Simulation summary

## gaseous RhCl, name: rhodium monochloride
ωB97M-V//ωB97X-D3(BJ) results
remark: the singlet is spin-contaminated, so the true gap is probably about twice this
electronic energy of the singlet relative to the triplet: 0.25 eV

## gas-phase reaction Ge(OAc)2 → Ge(OAc) + OAc
PBE0-D3(BJ) results
shortest Ge-O distance to the leaving ligand in the reactant: 1.971 Å
longest Ge-O distance to the leaving ligand in the reactant: 2.215 Å
total Wiberg-Mayer bond order to the leaving ligand: 0.86
Bader charge on the leaving ligand in the reactant: -0.67 e
electronic dissociation energy to unrelaxed fragments: 412 kJ/mol

## gaseous CuH(hfac), name: (hexafluoroacetylacetonato)hydridocopper
ωB97M-V//ωB97X-D3(BJ) results
C 2p share of the orbital emptied by vertical ionization: 54 %
O 2p share of the orbital emptied by vertical ionization: 40 %
root-mean-square radius of the orbital emptied by vertical ionization: 1.7 Å

## 2H-WSe2 (P63/mmc), Cu on W's site, with the pure elements as reservoirs
DFT-HSE06 results
remark: a hybrid suits this metal reservoir poorly; not checked against measurements
formation energy with Fermi level in mid gap: 4.71 eV
most stable charge with Fermi level in mid gap: -1 e
formation energy with Fermi level at valence band top (charge 0): 4.91 eV
formation energy with Fermi level at valence band top (charge -1): 5.47 eV
formation energy with Fermi level at valence band top (charge -2): 6.66 eV

## porous organosilicate glass (SiCOH) with two methyl groups to three Si (modelled as Si27C18O45H54), reaction Si-O + NH3 → Si-NH2 + H-O of one molecule with one Si-O bond, mean over 3 typical bonds
r2SCAN on r2SCAN+rVV10 geometries results
remark: barely checked against measurements; the glass is a bond-switching model; probably about 0.2 eV too low, to judge by coupled cluster on molecules
transition-state energy (relative to the free gas and the empty glass): 1.76 eV
activation barrier (from the molecule's lowest state beside the bond): 1.77 eV

## gas-phase reaction e + CuCl(NH2) → Cu(NH2) + Cl⁺ + 2e
ωB97M-V//ωB97X-D3(BJ) results
remark: not checked against measurements; the double hybrid and the other functionals disagree
thermochemical threshold energy at 0 K: 16.48 eV

## gas-phase DEA channel MoF(NH2) + e⁻ → MoF⁻ + NH2
PBE0-D3(BJ)//ωB97X-D3(BJ) results
remark: not checked against measurements; a ground state's spin is unsure
thermochemical threshold energy at 0 K: 2.78 eV

## a free-standing (011) film of 3 cation layers cut from polar orthorhombic (Pca21) Hf0.5Zr0.5O2, polar axis c, Hf and Zr in alternate planes, bare, faces named by its polarization as cut
r2SCAN+rVV10 results
remark: not checked against measurements; the film left that phase as it relaxed, and what it became depends on the search
mean cation Bader charge in cation layer 1 (counted from the polarization's positive face): 2.58 e
mean cation Bader charge in cation layer 2 (counted from the polarization's positive face): 2.63 e
mean cation Bader charge in cation layer 3 (counted from the polarization's positive face): 2.58 e

## the asymmetric 70° grain boundary (10 -6 -4 1)/(8 -6 -2 -9) in hcp Ru
r2SCAN + Landauer transport results
remark: this method missed its lab check
specific resistance: 0.760 fΩ m²
mean electron reflection probability (incident from the (10 -6 -4 1) grain): 51.6 %
mean electron reflection probability (incident from the (8 -6 -2 -9) grain): 57.4 %
Landauer conductance per area: 0.7176 ×10¹⁵ S/m²

## 4H-SiC(0001), with one OH on each top Si atom, reaction Mo(CO)6 → Mo(CO)5* + CO, 0.98 nm² cell, gas at 10 Pa
transition-state theory on rev-vdW-DF2//r2SCAN+rVV10 results
remark: this method missed its lab check on sticking probabilities; on the hexagonally stacked one of this polytype's two terraces
Arrhenius activation energy of the reaction from the adsorbed state (250 °C): 1.50 eV
log10 of the rate constant of the reaction from the adsorbed state in s⁻¹ (250 °C): -1.2
log10 of the reverse rate constant in s⁻¹ (250 °C): 7.3
log10 of the reaction probability per collision (250 °C): -15.9

## the reaction H2* → 2 H* on Mo(110)
rev-vdW-DF2 results
remark: not checked against measurements
reaction energy (each species adsorbed separately): -1.01 eV

## first transition state in the aqueous cleavage of the Ge-Ge bond of Ge(GeH3)(SiH3)(OH)-GeH3 (a cluster model of SiGe) by F⁻, 3 further explicit waters, etchant at 1 mol/L, direct path with no adduct; at this point: Ge-F forms and Ge-Ge breaks
B3LYP-D4/C-PCM results
remark: the vibrations don't confirm a saddle
Ge-Ge distance (bond to the leaving group): 3.189 Å
magnitude of the imaginary frequency: 27 cm-1
Ge-F distance (forming bond): 1.851 Å
angle between the forming bond and the bond to the leaving group: 74 degrees

## Mo(110)/m-HfO2(010)/Mo(110) stack with an interstitial H, 1.2 Å from the terminating plane of the electrode at interface 1, density per area 9.4×10¹³ cm⁻²
DFT-PBEsol results
remark: one site in one model
number of Bader electrons that the electrode gains from the defect: -0.35
Bader charge of the H atom: -0.49 e

## BaNb4O6 (P4/mmm), r2SCAN-relaxed structure
r2SCAN+SOC results
ballistic conductance per area (across the (001) plane): 0.250 ×10¹⁵ S/m²
ballistic conductance per area (across the (100) plane): 0.319 ×10¹⁵ S/m²
ballistic conductance per area (across the (110) plane): 0.276 ×10¹⁵ S/m²
ballistic conductance per area (across the (101) plane): 0.323 ×10¹⁵ S/m²
ballistic conductance per area (across the (111) plane): 0.296 ×10¹⁵ S/m²

## gaseous SiF2(NH2), name: amidodifluorosilicon
ωB97X-D3(BJ) results
Si-F distance (center to ligand): 1.600 Å
Si-N distance: 1.707 Å
F-Si-F angle: 109 degrees
F-Si-N angle: 107 degrees

## an O vacancy near the interface of monoclinic HfO2(001) on amorphous SiO2, 0.6 Å into the amorphous SiO2 from interface 1, at a site bonded to 1 Hf + 1 Si
HISS results
remark: one site in one model; one charge is only metastable; the same calculation in HSE06 missed its lab check
transition level above valence band of monoclinic HfO2 (-1/-2): 6.90 eV

## single gas-phase pair of neutral F and Xe atoms, lowest state identified, atoms colliding head-on, vs. initial relative kinetic energy
scalar-relativistic CCSD(T) results
remark: not checked against measurements
distance of closest approach (at 1 eV): 1.833 Å
distance of closest approach (at 3 eV): 1.655 Å
distance of closest approach (at 10 eV): 1.421 Å
distance of closest approach (at 30 eV): 1.198 Å
distance of closest approach (at 100 eV): 0.956 Å
distance of closest approach (at 300 eV): 0.725 Å

## an adlayer of N(CH3)2 on Si/Ti-terminated Ti5Si3(0001), 1.44 nm² cell
rev-vdW-DF2 results
remark: the program warned about an electronic state
work function (0.7 per nm²): 3.94 eV
mean Bader charge per adsorbate (0.7 per nm²): -0.66 e
work function (1.4 per nm²): 3.43 eV
mean Bader charge per adsorbate (1.4 per nm²): -0.69 e
work function (2.1 per nm²): 2.98 eV
mean Bader charge per adsorbate (2.1 per nm²): -0.71 e

## V4P3 (Cmcm)
r2SCAN+rVV10//rev-vdW-DF2 results
remark: only collinear orders in a small cell were searched
net magnetic moment per formula unit: 0.00 μB
largest atomic moment: 0.84 μB

## zinc blende Al0.67Sc0.33N with In on 16.7% of the cation sites, stress-free, one quasi-random Al24Sc16In8N48 cell
DFT-PBEsol results
remark: the same calculation in HSE06 missed its lab check
calculated band gap (counting any defect levels): 2.62 eV

## C54 TiSi2(001) with one adsorbed Cl atom per cell, 157 Å² surface cell, with a the shortest axis and c the longest
PBEsol + Boltzmann transport results
remark: the same calculation in r2SCAN missed its lab check on pure metals; the bare face reconstructs in this cell
diffuseness 1 - p of electron scattering (share of drift momentum lost, 0 if specular): 0.440
added resistivity times thickness per surface of a thick film (averaged over current directions): 7.26 μΩ cm nm
added resistivity times thickness per surface of a thick film (current along [100]): 7.23 μΩ cm nm
added resistivity times thickness per surface of a thick film (current along [010]): 7.28 μΩ cm nm
diffuse-scattering cross-section per defect: 30.5 Å²
rise in resistivity times thickness over the clean surface's, scaled to one defect per nm²: 5.03 μΩ cm nm

## a free-standing (101) film of 5 cation layers cut from non-polar orthorhombic (Pbcn) ZrO2, indexed on a 5.0 × 5.6 × 5.2 Å cell, bare
r2SCAN+rVV10 results
remark: this method missed its lab check; the Pbcn crystal isn't quite a minimum; the film left that phase as it relaxed, and what it became depends on the search
change from the bulk in the spacing between cation layers 1 and 2 (counted from the face with the higher vacuum level): -47.7 %
change from the bulk in the spacing between cation layers 2 and 3 (counted from the face with the higher vacuum level): 21.4 %
change from the bulk in the spacing between cation layers 3 and 4 (counted from the face with the higher vacuum level): -3.3 %
change from the bulk in the spacing between cation layers 4 and 5 (counted from the face with the higher vacuum level): -24.9 %

## bare W(110) versus amorphous Si3N4 with 4.3 NH2 and 4.3 NH per nm², initial uptake of MoCl5 after the inhibitor 1,2,4-triazole (100 Pa; a layer with a one-molecule gap in each cell wherever it stays), precursor at 10 Pa
transition-state theory on r2SCAN+rVV10 (no better than guessing on published processes) results
remark: this method missed its lab check on sticking probabilities; first steps on ideal surfaces, not a film's selectivity; one patch of a glass that a learned potential made; the slab has a lower form; this approach missed its lab check on selectivity; uptake on Si3N4 may be too high; uptake on W(110) may be too high
log10 of the uptake rate on W(110) over that on Si3N4 (250 °C): 0.0
log10 of the uptake rate on W(110) over that on Si3N4 (400 °C): 0.1
log10 of the uptake rate on W(110) over that on Si3N4 (550 °C): 0.5

## amorphous Ga-Zn oxide (Ga:Zn = 1:1), O atom (bonded to 3 Zn at 1.87 to 1.89 Å), defect-free, quenched sample 1
HSE06 on r2SCAN geometries results
remark: such values missed their lab check; a learned potential made the glass
quadrupole coupling C_Q of ¹⁷O: 4.35 MHz